Simulation summary

Within r²SCAN+rVV10, a (11-20) film of GeTe (about 8 Å thick, with Pb for the outermost Ge) is found to have an IP of 4.33 eV.